At the r2SCAN meta-GGA level, cubic antiperovskite Ni3ZnN (face: (1 0 0), rich: N) shows a surface formation energy of the most stable termination of the (100) facet at the upper limit of the nitrogen chemical potential of 1.11 J/m² and a work function Φ of the lowest-energy (100) surface termination at the N-rich limit of 4.94 eV.